When AlHf₂MgNi₄ (space group P3̄1m) is calculated with GAM (remark: doubtful: it includes the strain energy of another functional's geometry), the configurational energy (P3̄m1 ordering taken as zero) is 2.470 meV/atom.

We ran r²SCAN+D3(BJ) on Al₂Se₄Te (space group C2/m) and found that its atomic volume is 26.3 Å3/atom.

When CdN₃ (space group P2₁/c) is calculated with v2-sregTM, the theoretical E_gap is 1.42 eV.

We ran v2-sregTM on RhNi7 (space group Fm-3m) and found that its magnetization M is 0.71 μB/atom.

We ran TM on Al₄CoNiRu₂ (space group P4mm) and found that its mean density of states in a window of roughly ±0.2 eV centred on EF is 0.527 states/eV per atom.

When namansilite (MnNaO₆Si₂) (alternating spin-up and spin-down (001) planes) is calculated with r2SCAN, the magnetization M is 0.00 μB/atom.

We ran PBEsol+D3 on Mg₂S₃SeZn₂ (space group R3m) and found that its theoretical E_gap is 2.01 eV.

When BiCl₆MgRb (space group P312) (pressure: 4.5 GPa) is calculated with r²SCAN0, the theoretical minimum direct band gap is 5.901 eV and the median optical transition energy E_med is 11.18 eV.

We ran HSE06 on OV₂Zn (space group Cmcm) (lattice fixed to that of Ti₂ZnO) and found that its theoretical E_gap is 0.00 eV.

We ran LAK on As₂Be (space group C2/c) and found that its theoretical E_gap is 0.94 eV.

When Ga₂Ir₃Ti (space group P4/mmm) (pressure: 5 GPa) is calculated with r²SCAN+SOC, the mean density of states in a window of roughly ±0.2 eV centred on EF is 0.330 states/eV per atom.

We ran r2SCAN on CdGeRb₂Se₄ (space group I4̄) (I4̄ ordering, 33% unlike pairs) and found that its E_rel (reference: I4̄ ordering, 100% unlike pairs) is 100.9 meV/atom.

We ran PBEsol on T′-phase lanthanum cuprate (under +2.4% shear between [100] and [001]) (remark: doubtful) and found that its τ is 1.144 GPa.

We ran HSE06+D3 on As₃SbSe₆ (space group P2₁/m) and found that its smallest first-neighbour distance of antimony is 2.650 Å and its maximum first-shell Sb–neighbour separation r_max is 2.661 Å.

We ran HSE06 on AgHfV (space group P4/nmm) and found that its atomic volume is 17.4 Å3/atom.

We ran PET-OMat-S (machine-learned potential) on AlCuRu₂ (space group P4/mmm) and found that its atomic volume is 13.2 Å3/atom.